amorphous SiO2 with 4.1 OH per nm², band of the O-H stretch of weakly hydrogen-bonded OH bonded to Hf and Si (one mode per cell) at the reacting site before the step (O)2HfCl2* + H2O → (O)2HfCl(OH)* + HCl (earlier: HfCl4 binds at O-H and loses Cl as HCl, then the grafted group loses Cl as HCl to another O-H), 1.5 nm² cell; DFT-PBEsol (remark: one small patch, and a learned potential made the glass); average length of the stretching bonds: 0.986 angstrom
amorphous phase of In-Ga-Zn-O with 3:1:1 cation stoichiometry, O atom (neighbours In at 2.01 Å (which has 4 O), In at 2.14 Å (5 O), In at 2.24 Å (6 O); 2.52 Å from the defect) at an O vacancy (charge 0; the missing O was bonded to 2 In and 1 Ga; nearest metals In at 1.6 Å, Ga at 1.7 Å, In at 2.2 Å, In at 3.1 Å and Zn at 3.5 Å); LAK with a full core hole on r2SCAN geometries (remark: such values missed their lab check; a learned potential made the glass); O K-edge XAS onset shift vs. the same atom in the defect-free structure: -0.29 eV; centre-of-gravity shift of the O K-edge absorption spectrum with respect to the same atom in the defect-free cell: -0.16 eV
cubic Y2O3 (Ia-3), Hf on Y's site next to interstitial H, charge -1, spin 1/2, on the Y site with 6 O at a mean 2.28 Å, about C1 symmetry, nucleus: Y with 6 O at 2.24 to 2.39 Å, 3.81 Å from the atom with the most spin; r2SCAN on HSE06 geometries (remark: hardly checked against measurements for such a metal; the orbital term is left out, and may be large; the isotropic part lacks core polarization); ⁸⁹Y isotropic hyperfine coupling constant: -19.1 MHz; ⁸⁹Y dipolar hyperfine coupling constant T (A∥ = A_iso + 2T): -2.83 MHz
non-crystalline In-Zn oxide of metal composition In:Zn = 5:1, In atom (neighbours O at 2.04, 2.08, 2.32, 2.38 and 2.52 Å; H at 1.87 Å; nearest metal In at 3.09 Å; 1.87 Å from the defect) at interstitial H (charge -1; as H on metal; nearest metals In at 1.9 Å, In at 1.9 Å, In at 2.3 Å, In at 3.0 Å and Zn at 3.6 Å); r2SCAN ΔSCF (remark: not checked against measurements; a learned potential made the glass; usually not the lowest form at this charge; without the cell's charged background, about 0.2 eV higher per unit of positive charge); In 3d BE shift vs. mean In BE of the defect-free film: -0.30 eV
(110)-oriented germanium in which every top surface atom carries one H atom, etch step (*Ge)(*GeH)2GeCl + HCl(g) → (*GeH)2GeCl2 + *GeH (HCl breaking the Ge-Ge back bond), supercell cross-section 1.36 nm²; rev-vdW-DF2//r2SCAN+rVV10 (remark: r2SCAN+rVV10 missed its lab check on barriers); activation energy from the adsorbed state: 1.70 eV; TS energy relative to isolated reactants: 1.49 eV; energy barrier for the reverse reaction: 1.60 eV
amorphous phase of In-Ga-Zn-O with 1:1:2 cation stoichiometry, In atom (with a share of the trapped electrons; neighbours O at 2.11 and 2.16 Å; nearest metal Ga at 3.18 Å; 2.97 Å from the defect) at interstitial H (charge -1; as a hydroxyl; nearest metals Ga at 2.3 Å, Zn at 2.4 Å, In at 3.0 Å, Ga at 3.1 Å and In at 3.1 Å); HSE06 on r2SCAN geometries (remark: such values missed their lab check, which had only other elements; a learned potential made the glass; it may ionize in a larger cell; metals trap two of the electrons, and in HSE06 such forms are almost never as stable as charge +1; the sign means little, as η is near 1); quadrupole coupling constant C_Q of ¹¹⁵In: 438 MHz; electric field gradient asymmetry parameter: 0.95
SiC (polytype 4H, P63mc) with 7.6×10²⁰ cm⁻³ of Se impurities at 1.56% occupancy of the Si sublattice, neutral dopants periodically arranged on quasi-cubic sites (4 C neighbors, symmetry 3m), undoped lattice constants from r2SCAN, SOC omitted; DFT-r2SCAN (remark: not checked against measurements; another form is close in energy, and other methods may prefer it); ΔE of the lowest split CBM level (doped minus undoped): -0.117 eV; unfolded spectral weight of the lowest component of the split conduction band minimum: 77 %; ΔE of the second-lowest split CBM level (doped minus undoped): 0.096 eV; unfolding weight of the second CBM sublevel in order of increasing energy: 13 %
the aqueous cleavage of the Si-C bond of Si(OH)3-CH3 (a cluster model of a low-k organosilicate) by acid hydrolysis with H3O⁺, 1 further explicit water, etchant at 1 mol/L, dissociative path; ωB97M-V/C-PCM//B3LYP-D4 (remark: this method missed its lab check; no saddle was found, so a constrained structure stands in for it; with so few waters the separated reactants lie too high, so the etchant seems too reactive); Gibbs free energy of TS3 (Si–O bond formation with H transfer) relative to the separated reactants at 25 °C: 140.2 kJ/mol